Calculated properties

subsurface interstitial P under the Si-terminated IrSi(011) surface, axes b < a < c, 1.3 P atoms/nm², most stable site up to 2.15 Å deep | rev-vdW-DF2 (remark: this method missed its lab check on pure metals; a host atom moved far off its site; metastable, as a structure with a displaced host atom lies over 1 eV lower) | absorption energy (P taken from gaseous PH3 minus 3/2 H2, negative if exothermic): 1.24 eV | energy relative to P on the surface: 2.23 eV
an O vacancy near the interface of HfO2 on Ge(001), 2.4 Å into the amorphous HfO2 from interface 1, the upper (001) face of Ge against HfO2, total charge +1, reaction: H in the O vacancy → the vacancy + H on a nearby anion | HSE06 + transition-state theory with a kT/h prefactor (remark: one path at one site in one model; the vacancy has moved by the end; more than one step, with one saddle converged; not checked against measurements) | log10 of the zero-point-corrected reverse rate per second (at 125 °C): -21.5 | log10 of the zero-point-corrected reverse rate per second (at 400 °C): -7.2
amorphous oxide of Ga and Zn in the atomic ratio 2:1, O atom (bonded to 1 Ga and 2 Zn; 3.06 Å from the defect) at an O vacancy holding one H (charge -1; as H on metal; the missing O was bonded to 3 Ga; nearest metals Ga at 1.5 Å, Ga at 2.0 Å, Zn at 2.7 Å, Ga at 2.8 Å and Zn at 3.4 Å) | DFT-r2SCAN (remark: such values missed their lab check; a learned potential made the glass; metals trap two of the electrons) | quadrupole coupling C_Q of ¹⁷O: 4.53 MHz | field-gradient asymmetry η: 0.18
palladium silicide (space group P-62m), Fe2P-type phase, stretched in the [10-10] direction under uniaxial stress conditions | DFT-r2SCAN (remark: past the first instability in r2SCAN) | distance between the Pd-Si neighbours that the load stretches most (at 35% tensile strain): 3.557 Å | distance between the Pd-Si neighbours that the load stretches most (at 37.5% tensile strain): 3.666 Å | distance between the Pd-Si neighbours that the load stretches most (at 40% tensile strain): 3.773 Å | distance between the Pd-Si neighbours that the load stretches most (at 42.5% tensile strain): 3.880 Å | distance between the Pd-Si neighbours that the load stretches most (at 45% tensile strain): 3.989 Å | distance between the Pd-Si neighbours that the load stretches most (at 47.5% tensile strain): 4.106 Å
amorphous Ga-Zn oxide (Ga:Zn = 1:1), Zn atom (bonded to 4 O; 3.34 Å from the defect) at an O vacancy holding one H (charge -1; as H on metal; the missing O was bonded to 2 Ga and 2 Zn; nearest metals Ga at 1.7 Å, Zn at 2.1 Å, Ga at 2.3 Å, Zn at 2.4 Å and Zn at 2.8 Å) | DFT-r2SCAN (remark: such values missed their lab check; a learned potential made the glass; it may ionize in a larger cell; metals trap two of the electrons) | quadrupole coupling C_Q of ⁶⁷Zn: -16.7 MHz | field-gradient asymmetry η: 0.63
amorphous InGaZnO4 surface model (OH coverage = 6.9 nm⁻²), band of the O-H stretch of OH bonded to Al and Zn (one mode per cell) at the reacting site after the step O-AlCl2* + H2O → O-AlCl(OH)* + HCl (earlier: AlCl3 monomer binds at O-H and loses Cl as HCl), 1.2 nm² per periodic cell | rev-vdW-DF2 (remark: such values missed their lab check in r2SCAN+rVV10; one small patch, and a learned potential made the glass; the product may have lower forms) | harmonic wavenumber: 3682 cm-1
MgF2 (110), ligand transfer F* + Al(CH3)3 → CH3* + AlF(CH3)2, which hands CH3 to a top Mg atom (originally bonded to 5 F; already with 1 CH3 in place of as many F), 1.58 nm² slab cell | HSE06-D3(BJ)//r2SCAN+rVV10 (remark: not checked against measurements; a state may be metastable) | reaction energy (from the separated reactants to the separated products, in the surface's lowest form found): 1.48 eV
clean (110)-oriented InAs surface, F atom (in F5W; bonded to W; F-W 1.90 Å; one of 4 alike) of the adsorbed product of the step WF6 → WF5* + F*, surface coverage 0.64 nm⁻² | r2SCAN ΔSCF on r2SCAN+rVV10 geometries (remark: not checked against measurements; the product may have lower forms; less sure, as electrons probably drifted into a level that the hole pulls down) | core-level F 1s binding-energy shift (relative to F bonded to W in gaseous WF6): -3.41 eV | final-state (screening) part of the F 1s shift (relative to F bonded to W in gaseous WF6): -2.50 eV
CuAu-I ordered In0.5Ga0.5As (space group P-4m2), V_As-Zn_Ga associate, chemically ordered alloy, most stable configuration at every charge state | DFT-r2SCAN (remark: not checked against measurements) | relaxation volume (charge +2, Fermi level at the valence band top): 22.8 Å³ | relaxation volume (charge +2, Fermi level at the conduction band bottom): 53.5 Å³ | slope of the formation energy with tensile biaxial strain in the (001) plane (charge +2, Fermi level at the valence band top): -167 meV/% | slope of the formation energy with tensile strain under uniaxial stress along [100] of the tetragonal cell (charge +2, Fermi level at the valence band top, minimum over orientations): -111 meV/% | slope of the formation energy with tensile strain under uniaxial stress along [100] of the tetragonal cell (charge +2, Fermi level at the valence band top, maximum over orientations): -53 meV/%
the product complex of the gas-phase reaction Ru(dmpd)2 + Si(NH2)4 → Ru(dmpd)(NH2) + Si(NH2)3(CH(C(CH2)(CH3))2), singlet; second reactant: a molecular model of an amino group; surface modeled: silicon nitride; dmpd: 2,4-dimethylpentadienyl | ωB97X-D3(BJ) | Ru-C distance (bond that the reaction breaks): 4.49 Å | Ru-C Mayer bond order (bond that the reaction breaks): 0.00 | Si-N distance (bond that the reaction breaks): 3.44 Å | Si-N Mayer bond order (bond that the reaction breaks): 0.00 | Ru-N distance (bond that the reaction forms): 2.09 Å | Ru-N Mayer bond order (bond that the reaction forms): 0.74
an O vacancy with added N near the interface of amorphous Al2O3 on amorphous InGaZnO4, 2.0 Å into the amorphous Al2O3 from interface 2 | HISS (remark: one site in one model; a lower structure may be missing; the passivant doesn't stay bonded at the defect; includes a wider rearrangement of the stack; an unsure charge correction; its depth differs with its charge; not checked against measurements) | passivation reaction energy (negative if exothermic) exchanging atoms with N2 molecules (Fermi level at mid-gap of amorphous InGaZnO4): 2.96 eV | passivation reaction energy (negative if exothermic) from NH3, releasing 3/2 H2 (Fermi level at mid-gap of amorphous InGaZnO4): 4.18 eV
the reaction AlH(CH3)2* → AlH(CH3)* + CH3* on Al/Ni-terminated NiAl(110) precovered with 3.7 (Cp) per nm², 1.64 nm² cell | harmonic transition-state theory on rev-vdW-DF2 (remark: this method missed its lab check on clean surfaces' barriers; the barrier may be far too high, as the path may not begin at the reactant's lowest pose) | log10 of the backward rate constant in s⁻¹ (300 °C, per site at unit coverages): 9.1
(2×1)-reconstructed Ge(100) surface with each dimer atom capped by a single F, etch step F2(g) → F (on a further Ge and a further Ge) + F (on the site's neighbour Ge), with the surface's Ge-Ge parted (the first reaction of F2 near the Ge-Ge back bond of (*Ge)2(*GeF)GeF), A_cell = 1.28 nm² | transition-state theory on r2SCAN+rVV10 (remark: this method missed its lab check on barriers; another bond may react more easily) | log10 of the rate of crossing the barrier in s⁻¹ (from the gas at 1 Torr, per free site, 600 °C): 4.5
ordered Hf0.5Zr0.5O2 (space group Pc), Co_Hf defect, polar orthorhombic phase, Hf and Zr in alternate (001) planes, charge -1, spin 2, about C1 symmetry, nucleus: Co with 6 O at 1.86 to 2.22 Å, part of the defect and with the most spin | DD-PBE0 on HSE06 geometries (remark: not checked against measurements) | quadrupole coupling eQVzz/h of ⁵⁹Co: 180 MHz
Bi3SbTe6 (space group R-3m), Ta_i defect, ordered phase of the alloy | r2SCAN+rVV10 with HSE06 band edges (remark: a lower state may be missing; a charge may not be stable; a further charge may be stable; this method missed its lab check) | highest stable charge: 5 e
α-aluminium oxide, Si_Al-Ca_Al associate, charge +1, spin 1/2, about C1 symmetry, nucleus: Al with 6 O at 1.80 to 2.01 Å, 2.0 Å from the atom with the most spin | r2SCAN on HSE06 geometries | quadrupole coupling eQVzz/h of ²⁷Al: -4.27 MHz | net spin on the atom (in its Voronoi cell): -0.006 electrons
Ta substituting for Si at the (211) twin boundary in C11b MoSi2, substitutional at the most compressed Si site, one solute per 0.85 nm² | DFT-r2SCAN (remark: not checked against measurements) | segregation energy from a substitutional site in bulk MoSi2 (negative if bound): -0.64 eV
β-Si3N4(0001) with surface densities of 6.0 nm⁻² for NH2 and 6.0 nm⁻² for NH, band of the N-C stretch of CH3 bonded to N (mixed with the N-C stretch of CH2 bonded to C and N; C-C stretch of CH3 bonded to C; one mode per cell) at the reacting site after the step N-Hf(NH2)(NEtMe)2* + NH3 → N-Hf(NH2)2(NEtMe)* + HNEtMe (earlier: Hf(NEtMe)4 binds at N-H and loses NEtMe as HNEtMe, then NH3 replaces the grafted group's NEtMe with NH2, releasing HNEtMe), 1.5 nm² per periodic cell | r2SCAN+rVV10 (remark: the product may have lower forms) | mean length of the stretching bonds: 1.452 Å | Cartesian force constant between the bond's two atoms (along the bond): 19.5 eV/Å² | share of the named motion in the band: 35 %
tungsten (space group Pm-3n), A15 phase, under uniaxial tensile stress along [100] | DFT-r2SCAN (remark: not checked against measurements; approximate; only a few wavevectors were tested) | true stress at the first instability (by a soft phonon): 41.2 GPa | engineering tensile strain at the first instability: 13.2 %
amorphous oxide of In and Zn in the atomic ratio 2:1, O atom (bonded to 2 In and 2 Zn; 3.74 Å from the defect) at an O vacancy holding one H (charge -1; as H on metal; the missing O was bonded to 3 In; nearest metals In at 1.7 Å, In at 2.3 Å, In at 2.5 Å, In at 3.0 Å and In at 3.0 Å) | DFT-r2SCAN (remark: such values missed their lab check; a learned potential made the glass; the structure isn't a minimum in HSE06; it may ionize in a larger cell; metals trap two of the electrons, and in HSE06 such forms are almost never as stable as charge +1) | quadrupole coupling C_Q of ¹⁷O: 3.68 MHz | field-gradient asymmetry η: 0.35
five-coordinate site of α-AlF3(01-12), ligand transfer F* + SiHCl(CH3)2 → H* + SiFCl(CH3)2, which hands H to a top Al atom (originally bonded to 5 F), 1.92 nm² slab cell | rev-vdW-DF2//r2SCAN+rVV10 (remark: r2SCAN+rVV10 missed its lab check on barriers; a lower path may exist) | activation barrier (from the adsorbed state): 2.00 eV | transition-state energy (relative to the separated reactants): 1.07 eV | reverse barrier (from the adsorbed products): 0.10 eV
amorphous oxide of Ga and Zn in the atomic ratio 1:2, O atom (bonded to 1 Ga and 3 Zn; 3.02 Å from the defect) at interstitial H (charge +1; as a hydroxyl; nearest metals Zn at 2.4 Å, Ga at 2.4 Å, Zn at 2.5 Å, Zn at 2.7 Å and Ga at 2.9 Å) | DFT-r2SCAN (remark: such values missed their lab check; a learned potential made the glass; the sign means little, as η is near 1) | quadrupole coupling C_Q of ¹⁷O: 2.52 MHz | field-gradient asymmetry η: 0.97
zinc-blende indium(III) phosphide, P_In-N_P associate, ground-state structure at each charge state q | DFT-r2SCAN | lowest principal value of the elastic dipole (positive if it expands the crystal) (charge 0): -17.9 eV | middle principal value of the elastic dipole (positive if it expands the crystal) (charge 0): -17.9 eV | highest principal value of the elastic dipole (positive if it expands the crystal) (charge 0): 0.7 eV
a-In–Ga–Zn–O with cation ratio In:Ga:Zn = 10:1:1, In atom (bonded to 5 O; 3.66 Å from the defect) at an O vacancy (charge +2; the missing O was bonded to 3 In and 1 Ga; nearest metals Ga at 2.0 Å, In at 2.3 Å, In at 2.4 Å, In at 2.9 Å and In at 3.5 Å) | LAK on r2SCAN geometries (remark: such values missed their lab check, which had only other elements; a learned potential made the glass; includes a lasting rearrangement of the glass) | quadrupole coupling C_Q of ¹¹⁵In: 220 MHz
Si(110), with one H on each top Si atom, etch step (*Si)(*SiH)2Si(CH3) + HF(g) → (*Si)(*SiH)SiF(CH3) + *SiH2 (HF breaking the Si-Si chain bond), 1.25 nm² cell | r2SCAN+rVV10 | length of the new Si-F bond in the product: 1.64 Å | length of the new Si-H bond in the product: 1.50 Å
ordered ZnSe0.25S0.75 (space group P-43m), Pb_Zn defect, ordered alloy, chemical potentials referenced to the elemental phases | rev-vdW-DF2 with HSE06 band edges (remark: not checked against measurements) | formation energy with Fermi level in mid gap: 1.99 eV | most stable charge with Fermi level in mid gap: 0.00 e
TiN(111), with a full layer of NH in the places of the next N, Al atom (bonded to 3 Cl, and to N of the surface) of intact adsorbed AlCl3, coverage 1.08 per nm² | r2SCAN ΔSCF on r2SCAN+rVV10 geometries (remark: its lab check passed, but had no case like this; an idealized termination; its calibration, in a metal, may not carry over; a bond of the surface opens) | core-level Al 2p3/2 binding energy (from the Fermi level, calibrated to one measured line): 74.58 eV
hydroxylated monoclinic HfO2(-111) with terminal and bridging OH densities of 2.3 and 2.3 nm⁻² respectively, those unreacted O-H bonds that were held in place (3 per cell) around the step O-H* + O-HfCl3* → (O)2HfCl2* + HCl (earlier: HfCl4 binds at O-H and loses Cl as HCl), 1.3 nm² per periodic cell | finite-field PBEsol (remark: not checked against measurements; the product may have lower forms; each bond is taken as a local mode) | summed infrared intensity of their stretches (after the step, field normal to the surface): 50 km/mol
Zr-O bond scission by aqueous HF2⁻ in ZrF3-OSi(OH)3 (a model cluster for Zr silicate), 1 M etchant, 3 extra explicit solvent waters, competing path to the lowest found, bond from metal to incoming group forms first | LC-ωPBE-D3(BJ)/SMD//B3LYP-D4 (remark: this method missed its lab check; the metal has fewer neighbors than in many solids, so may react far more easily than its film; the metal may hold too few waters; ωB97M-V's barriers on metals are below measured ones; forms with a further bridge, which can be much lower, were left out) | Gibbs energy barrier at 25 °C (largest rise from the reactants or any minimum reached first): 40.0 kJ/mol
bare (111)-oriented platinum surface, ordered monolayer of the phosphonic acid C10H6F17O3P (R-PO(OH)2 → RPO3H* + ½ H2, R = 1H,1H,2H,2H-perfluorodecyl) | rev-vdW-DF2 (remark: not checked against measurements; a small difference, which magnifies errors) | reaction energy per added molecule (on going from 2.50 to 3.00 per nm², negative if favourable): -1.8 eV | reaction energy per added molecule (on going from 3.00 to 3.75 per nm², negative if favourable): -1.1 eV
O on N's site with added H near the interface of Al2O3 on GaN(0001), N-face GaN(000-1)/Al2O3, interface no. 2, 6.2 Å on the GaN side | DFT-HSE06 (remark: one site in one model; the passivant doesn't stay bonded at the defect; not checked against measurements) | passivation reaction energy (negative if exothermic) exchanging atoms with H2 molecules (Fermi level at mid-gap of GaN): 1.14 eV
a-In–Ga–Zn–O with cation ratio In:Ga:Zn = 3:1:1, In atom (bonded to 5 O; 3.86 Å from the defect) at an O vacancy holding two H (charge 0; as two H on metals; the missing O was bonded to 2 In and 1 Ga; nearest metals In at 1.8 Å, Ga at 2.0 Å, In at 2.9 Å, Zn at 3.1 Å and In at 3.3 Å) | DFT-r2SCAN (remark: not checked against measurements; a learned potential made the glass; includes a lasting rearrangement of the glass; with the core hole its sign may differ) | initial-state In 1s binding-energy shift (relative to its element's mean in the defect-free film): 0.14 eV | initial-state In 1s binding-energy shift (relative to the same atom without the defect): -0.02 eV